First-principles data

r2SCAN predicts that rhodium monotelluride (RhTe) (Fm-3m) has a width of the hyperbolic range of photon energy of 0.00 eV, a chroma C* of 5, a lightness L* of 85, a redness a* of -1, a yellowness b* of 5 and a least plasma energy over polarisations of 8.19 eV.

r²SCAN+rVV10 predicts that Li6HgBi (P-6m2) has a width of the hyperbolic range of photon energy of 0.00 eV, a chroma C* of 9, a lightness L* of 64, a redness a* of -9, a yellowness b* of 3 and a least plasma energy over polarisations of 2.68 eV.

r2SCAN predicts that Nb4WRe2Ru (I4/mmm) has a width of the hyperbolic range of photon energy of 0.00 eV, a chroma C* of 4, a lightness L* of 83, a redness a* of -1, a yellowness b* of 4 and a least plasma energy over polarisations of 4.89 eV.

r2SCAN predicts that YHI (R-3m) has a width of the hyperbolic range of photon energy of 0.00 eV, a chroma C* of 7, a lightness L* of 64, a redness a* of -1, a yellowness b* of -7 and a share of sunlight that a flat surface absorbs of 71 %.

r2SCAN predicts that KIn2Sn2 (I4/mmm) has a width of the hyperbolic range of photon energy of 0.22 eV, a chroma C* of 2, a lightness L* of 83, a redness a* of -2, a yellowness b* of 0.00 and a least plasma energy over polarisations of 1.88 eV.

r2SCAN gives D022 NbPd3 (I4/mmm) a width of the hyperbolic range of photon energy of 0.00 eV, a chroma C* of 9, a lightness L* of 79, a redness a* of 3, a yellowness b* of -8 and a least plasma energy over polarisations of 3.60 eV.

r²SCAN+rVV10 gives SrAu4Zn (Cmmm) a width of the hyperbolic range of photon energy of 0.00 eV, a chroma C* of 15, a lightness L* of 88, a redness a* of -1, a yellowness b* of 15 and a least plasma energy over polarisations of 5.06 eV.

r2SCAN gives iridium oxide (IrO2) (Pbcn) a width of the hyperbolic range of photon energy of 0.00 eV, a chroma C* of 8, a lightness L* of 58, a redness a* of 8, a yellowness b* of 2 and a least plasma energy over polarisations of 1.44 eV.